Calculated properties

Calculations on the reaction [C4H9S]* + Y(MeCp)3 → MeCp* + [C4H9S]Y(MeCp)2 (Y(MeCp)3 = tris(methylcyclopentadienyl)yttrium) at a full inhibitor layer of butanethiol (bound by BuSH → C4H9S* + ½ H2; 5.6 per nm²), less one molecule per cell, on TiN(100) (clean surface) (1.78 nm² supercell, gas pressure 10 Pa) with transition-state theory on r2SCAN+rVV10 (remark: not checked against measurements; from a constrained structure, not a true saddle; its electronic state is in doubt; the final products' energy is unknown; the reference layer relaxed to a lower form; with estimated vibrations) yield a log10 of net reaction events per site per second at 150 °C, disregarding competing reactions of -46.7, a log10 of net reaction events per site per second at 250 °C, disregarding competing reactions of -38.2 and a log10 of net reaction events per site per second at 350 °C, disregarding competing reactions of -32.5.

Calculations on the reaction MoO2Br2 → MoO2Br* + Br* at a full inhibitor layer of bis(dimethylamino)dimethylsilane (bound by SiMe2(NMe2)2 → SiC4H12N* + C2H6N*; 1.3 per nm²) on bare W(110) (1.48 nm² cell, gas at 10 Pa) with transition-state theory on r2SCAN+rVV10 (remark: not checked against measurements; a lower path may exist; from a constrained structure, not a true saddle; other bonds change too; the inhibitors move aside, over an unknown barrier; the top may be a constrained point on the way into the layer; with estimated vibrations) yield a log10 of net reaction events per site per second at 250 °C, disregarding competing reactions of 3.8, a log10 of net reaction events per site per second at 400 °C, disregarding competing reactions of 2.9 and a log10 of net reaction events per site per second at 550 °C, disregarding competing reactions of 2.2.

Calculations on the reaction N-H* + HfCp(NMe2)3 → N-Hf(C5H5)(NMe2)2* + HNMe2 (HfCp(NMe2)3 = (cyclopentadienyl)tris(dimethylamido)hafnium) on β-Si3N4(0001) surface with 6.0 Cl atoms and 6.0 NH groups per nm² (1.50 nm² supercell, gas pressure 10 Pa) with transition-state theory on ωB97M-V//r2SCAN+rVV10 (remark: r2SCAN+rVV10 missed its lab check on sticking probabilities; a higher saddle may lie on the way; an unconfirmed saddle; an upper limit; the final products' energy is unknown; the product isn't quite the equation's; with estimated vibrations) yield a log10 of net reaction events per site per second at 150 °C, disregarding competing reactions of -38.9, a log10 of net reaction events per site per second at 250 °C, disregarding competing reactions of -32.7, a log10 of net reaction events per site per second at 350 °C, disregarding competing reactions of -28.5 and a log10 of net reaction events per site per second at 450 °C, disregarding competing reactions of -25.4.

Calculations on the reaction O-H* + Hf(NO3)4 → O-Hf(NO3)3* + HNO3 at a full inhibitor layer of butanethiol (bound by BuSH + OH* → C4H9S* + H2O; 3.3 per nm²), less one molecule per cell, on amorphous HfO2 with 6.7 OH per nm² (1.19 nm² cell, gas at 10 Pa) with transition-state theory on rev-vdW-DF2//r2SCAN+rVV10 (remark: not checked against measurements; a higher saddle may lie on the way; an unconfirmed saddle; one patch of a glass that a learned potential made; with estimated vibrations) yield a log10 of net reaction events per site per second at 150 °C, disregarding competing reactions of 4.1, a log10 of net reaction events per site per second at 250 °C, disregarding competing reactions of 4.0 and a log10 of net reaction events per site per second at 350 °C, disregarding competing reactions of 4.0.

Calculations on the reaction MoO2Cl2 → MoO2Cl* + Cl* at a full inhibitor layer of octylphosphonic acid (bound by OctPO3H2 → PC8H18O3* + ½ H2; 5.9 per nm²) on clean molybdenum (110) surface (1.54 nm² supercell, gas pressure 10 Pa) with transition-state theory on r2SCAN+rVV10 (remark: not checked against measurements; from a constrained structure, not a true saddle; its electronic state is in doubt; the final products' energy is unknown; the inhibitors move aside, over an unknown barrier; the top may be a constrained point on the way into the layer; with estimated vibrations) yield a log10 of net reaction events per site per second at 250 °C, disregarding competing reactions of -57.4, a log10 of net reaction events per site per second at 400 °C, disregarding competing reactions of -44.8 and a log10 of net reaction events per site per second at 550 °C, disregarding competing reactions of -36.7.

Calculations on the reaction Mo(cht)(CO)2* + H2 → Mo(cht)(CO)2(H2) (which leaves the surface) on AlN(0001), with NH2 on three in four of the top Al atoms and NH3 on the rest, carrying the product of Mo(cht)(CO)3 → Mo(cht)(CO)2* + CO (1.00 nm² supercell, gas pressure 10 Pa) with transition-state theory on r2SCAN+rVV10 (remark: not checked against measurements; a higher saddle may lie on the way; an unconfirmed saddle; the polar slab has an unscreened field) yield a log10 of net reaction events per site per second at 150 °C, disregarding competing reactions of -3.6, a log10 of net reaction events per site per second at 250 °C, disregarding competing reactions of -2.1, a log10 of net reaction events per site per second at 350 °C, disregarding competing reactions of -1.1 and a log10 of net reaction events per site per second at 450 °C, disregarding competing reactions of -0.3.

With transition-state theory on rev-vdW-DF2//r2SCAN+rVV10, we obtain for the reaction O-H* + HfCl4 → O-HfCl3* + HCl on dehydrated surface of amorphous SiO2 bearing strained, exposed Si centers and 1.4 free OH groups per square nanometer (1.45 nm² supercell, gas pressure 10 Pa) (remark: this method missed its lab check on sticking probabilities; a lower path may exist; one patch of a glass that a learned potential made; the slab has a lower form; with estimated vibrations) a log10 of net reaction events per site per second at 150 °C, disregarding competing reactions of 1.8, a log10 of net reaction events per site per second at 250 °C, disregarding competing reactions of 1.4, a log10 of net reaction events per site per second at 350 °C, disregarding competing reactions of 1.1 and a log10 of net reaction events per site per second at 450 °C, disregarding competing reactions of 1.0.

Calculations on the reaction Ge-H* + Ru(EtCp)2 → Ge-Ru(EtCp)* + EtCpH (Ru(EtCp)2 = bis(ethylcyclopentadienyl)ruthenium) at a full inhibitor layer of (dimethylamino)trimethylsilane (bound by SiMe3(NMe2) + H* → SiC3H9* + C2H7N; 3.3 per nm²) on Si0.5Ge0.5(100), with OH on each dimer's Si and H on its Ge, on alternate sides of the row (1.22 nm² cell, gas at 10 Pa) with transition-state theory on HSE06-D3(BJ)//r2SCAN+rVV10 (remark: not checked against measurements; a structure isn't fully relaxed; from a constrained structure, not a true saddle; one random arrangement of the alloy; the final products' energy is unknown; with estimated vibrations) yield a log10 of net reaction events per site per second at 150 °C, disregarding competing reactions of -74.4, a log10 of net reaction events per site per second at 250 °C, disregarding competing reactions of -60.3 and a log10 of net reaction events per site per second at 350 °C, disregarding competing reactions of -50.8.

Calculations on the reaction Si-H* + Hf(MeCp)2Me(OMe) → Si-OMe* + HfH(MeCp)2Me (Hf(MeCp)2Me(OMe) = methoxo(methyl)bis(methylcyclopentadienyl)hafnium) on H-capped silicon (100)-(2×1) surface, one H on each atom of the dimers (1.18 nm² supercell, gas pressure 10 Pa) with transition-state theory on ωB97M-V//r2SCAN+rVV10 (remark: r2SCAN+rVV10 missed its lab check on sticking probabilities; a higher saddle may lie on the way; an unconfirmed saddle; from a constrained structure, not a true saddle) yield a log10 of net reaction events per site per second at 150 °C, disregarding competing reactions of -11.2, a log10 of net reaction events per site per second at 250 °C, disregarding competing reactions of -9.8, a log10 of net reaction events per site per second at 350 °C, disregarding competing reactions of -8.7 and a log10 of net reaction events per site per second at 450 °C, disregarding competing reactions of -8.0.

With transition-state theory on r2SCAN+rVV10, we obtain for the reaction Ru(EtCp)2 → Ru(EtCp)* + EtCp* (Ru(EtCp)2 = bis(ethylcyclopentadienyl)ruthenium) at a full inhibitor layer of p-toluidine (bound by toluidine → C7H8N* + ½ H2; 4.0 per nm²) on bare Cu(111) (1.48 nm² cell, gas at 10 Pa) (remark: not checked against measurements; a surface atom is drawn up, over an unknown barrier; from a constrained structure, not a true saddle; the final products' energy is unknown; the inhibitors move aside, over an unknown barrier; with estimated vibrations) a log10 of net reaction events per site per second at 150 °C, disregarding competing reactions of -44.2, a log10 of net reaction events per site per second at 250 °C, disregarding competing reactions of -35.8 and a log10 of net reaction events per site per second at 350 °C, disregarding competing reactions of -30.1.

With transition-state theory on rev-vdW-DF2//r2SCAN+rVV10, we obtain for the reaction CoCp(CO)2 → Co(CO)2* + C5H5* (CoCp(CO)2 = dicarbonyl(cyclopentadienyl)cobalt) at a full inhibitor layer of (dimethylamino)trimethylsilane (bound by SiMe3(NMe2) → SiC5H14N* + ½ H2; 2.0 per nm²) on clean cobalt (0001) surface (1.47 nm² supercell, gas pressure 10 Pa) (remark: not checked against measurements; a higher saddle may lie on the way; no saddle was found; other bonds change too; the inhibitors move aside, over an unknown barrier; the product can fall back, so it assumes a further step that takes 1 s; the products lie above the transition state; with estimated vibrations) a log10 of net reaction events per site per second at 150 °C, disregarding competing reactions of -7.4, a log10 of net reaction events per site per second at 250 °C, disregarding competing reactions of -6.0 and a log10 of net reaction events per site per second at 350 °C, disregarding competing reactions of -6.5.

With transition-state theory on r2SCAN+rVV10, we obtain for the reaction HfCp2Me2 → C12H15Hf* + H* (by C-H scission; HfCp2Me2 = bis(cyclopentadienyl)dimethylhafnium) at a full inhibitor layer of butanal (bound by butanal → C4H7O* + ½ H2; 3.8 per nm²), less one molecule per cell, on bare Ru(0001) (1.57 nm² cell, gas at 10 Pa) (remark: not checked against measurements; an unconfirmed saddle; assumes that the H is carried off; with estimated vibrations) a log10 of net reaction events per site per second at 150 °C, disregarding competing reactions of 4.1, a log10 of net reaction events per site per second at 250 °C, disregarding competing reactions of 4.1 and a log10 of net reaction events per site per second at 350 °C, disregarding competing reactions of 3.8.

Calculations on the reaction Ru(PhEt)* + H2 → RuH(PhEt)* + H* (with that H on an atom that held the fragment) on amorphous MoO3 with 4.1 OH per nm² (a model of molybdenum's native oxide), carrying the product of Ru(PhEt)(Et-chd) → Ru(PhEt)* + Et-chd (1.46 nm² supercell, gas pressure 10 Pa) with transition-state theory on optB88-vdW//r2SCAN+rVV10 (remark: not checked against measurements; a lower path may exist; a structure isn't fully relaxed; from a constrained structure, not a true saddle; includes a rearrangement of the surface; its electronic state is in doubt; one patch of a glass that a learned potential made; the precursor's own reaction is doubtful; the product can fall back, so it assumes a further step that takes 1 s; with estimated vibrations) yield a log10 of net reaction events per site per second at 150 °C, disregarding competing reactions of -12.4, a log10 of net reaction events per site per second at 250 °C, disregarding competing reactions of -12.0, a log10 of net reaction events per site per second at 350 °C, disregarding competing reactions of -11.7 and a log10 of net reaction events per site per second at 450 °C, disregarding competing reactions of -11.4.

Calculations on the reaction O-H* + HfCp(NMe2)3 → O-Hf(C5H5)(NMe2)2* + HNMe2 (HfCp(NMe2)3 = (cyclopentadienyl)tris(dimethylamido)hafnium) on SiC (4H polytype, (0001) surface, one OH bound to each top Si) (0.98 nm² supercell, gas pressure 10 Pa) with transition-state theory on optB88-vdW//r2SCAN+rVV10 (remark: r2SCAN+rVV10 missed its lab check on sticking probabilities; a higher saddle may lie on the way; on the hexagonally stacked one of this polytype's two terraces) yield a log10 of net reaction events per site per second at 150 °C, disregarding competing reactions of 4.1, a log10 of net reaction events per site per second at 250 °C, disregarding competing reactions of 3.2, a log10 of net reaction events per site per second at 350 °C, disregarding competing reactions of 2.2 and a log10 of net reaction events per site per second at 450 °C, disregarding competing reactions of 1.4.

Calculations on the reaction OH* + EtOH → OEt* + H2O (EtOH = ethanol) on wurtzite CoO(0001) with 5.7 bridging OH per nm² (a model of native cobalt oxide) (1.40 nm² supercell, gas pressure 10 Pa) with transition-state theory on r2SCAN+rVV10 (remark: this method missed its lab check on sticking probabilities; an upper limit; includes a rearrangement of the surface; no saddle was found) yield a log10 of net reaction events per site per second at 150 °C, disregarding competing reactions of 4.6, a log10 of net reaction events per site per second at 250 °C, disregarding competing reactions of 4.5, a log10 of net reaction events per site per second at 350 °C, disregarding competing reactions of 4.5 and a log10 of net reaction events per site per second at 450 °C, disregarding competing reactions of 4.4.

With transition-state theory on ωB97M-V//r2SCAN+rVV10, we obtain for the reaction Co(CO)2* + H2 → CoH(CO)2* + H* (with that H on an atom that held the fragment) on amorphous Al2O3 at 7.2 OH·nm⁻² bearing the O-Co(CO)2* species left when CoCp(CO)2 reacts with O-H* and gives off C5H6 (1.11 nm² supercell, gas pressure 10 Pa) (remark: not checked against measurements; one patch of a glass that a learned potential made; the product can fall back, so it assumes a further step that takes 1 s; the slab has a lower form; with estimated vibrations) a log10 of net reaction events per site per second at 150 °C, disregarding competing reactions of -17.4, a log10 of net reaction events per site per second at 250 °C, disregarding competing reactions of -16.3, a log10 of net reaction events per site per second at 350 °C, disregarding competing reactions of -15.6 and a log10 of net reaction events per site per second at 450 °C, disregarding competing reactions of -15.1.

With transition-state theory on r2SCAN+rVV10, we obtain for the reaction Mo(CO)6 → Mo(CO)5* + CO on H-capped germanium (100)-(2×1) surface, one H on each atom of the dimers (1.28 nm² supercell, gas pressure 10 Pa) (remark: this method missed its lab check on sticking probabilities) a log10 of net reaction events per site per second at 150 °C, disregarding competing reactions of -10.7, a log10 of net reaction events per site per second at 250 °C, disregarding competing reactions of -8.5, a log10 of net reaction events per site per second at 350 °C, disregarding competing reactions of -7.0 and a log10 of net reaction events per site per second at 450 °C, disregarding competing reactions of -5.8.

With transition-state theory on ωB97M-V//r2SCAN+rVV10, we obtain for the reaction O-H* + HfCp2Cl2 → O-Hf(C5H5)Cl2* + CpH (HfCp2Cl2 = dichlorobis(cyclopentadienyl)hafnium) on hydroxylated monoclinic ZrO2(-111), with 4.5 bridging OH per nm² (1.33 nm² cell, gas at 10 Pa) (remark: r2SCAN+rVV10 missed its lab check on sticking probabilities; a higher saddle may lie on the way; a lower path may exist; includes a rearrangement of the surface; other bonds change too) a log10 of net reaction events per site per second at 150 °C, disregarding competing reactions of -1.4, a log10 of net reaction events per site per second at 250 °C, disregarding competing reactions of 1.5, a log10 of net reaction events per site per second at 350 °C, disregarding competing reactions of 2.6 and a log10 of net reaction events per site per second at 450 °C, disregarding competing reactions of 2.3.

Calculations on the reaction O-H* + Ru(dmpd)2 → O-Ru(dmpd)* + Hdmpd (Ru(dmpd)2 = bis(2,4-dimethylpentadienyl)ruthenium) on amorphous TiO2 with 4.1×10¹⁴ OH/cm² (1.46 nm² supercell, gas pressure 10 Pa) with transition-state theory on r2SCAN+rVV10 (remark: this method missed its lab check on sticking probabilities; an upper limit; one patch of a glass that a learned potential made) yield a log10 of net reaction events per site per second at 150 °C, disregarding competing reactions of 2.0, a log10 of net reaction events per site per second at 250 °C, disregarding competing reactions of 2.9, a log10 of net reaction events per site per second at 350 °C, disregarding competing reactions of 2.4 and a log10 of net reaction events per site per second at 450 °C, disregarding competing reactions of 1.8.